First-principles data

When the recoil ejection of NH3 from the surface of pristine TiN(100) after an uptake of 8.4 H atoms nm⁻² (1.492 eV center-of-mass recoil of NH3 along the outward normal, with its N atom 0.65 Å below the highest atom and 1 N-Ti bond to the substrate, cell area 0.71 nm², T = 0 K, one trajectory) is calculated with r2SCAN molecular dynamics (remark: may be off, as the trajectory didn't conserve energy well), the mag. moment on the NH3 (atomic spheres, 13.3 fs) is 0.00 Bohr magnetons, the mag. moment on the NH3 (atomic spheres, 29.8 fs) is 0.00 Bohr magnetons, the mag. moment on the NH3 (atomic spheres, 52.3 fs) is 0.00 Bohr magnetons, the mag. moment on the NH3 (atomic spheres, 79.3 fs) is 0.00 Bohr magnetons and the mag. moment on the NH3 (atomic spheres, 112.3 fs) is 0.00 Bohr magnetons.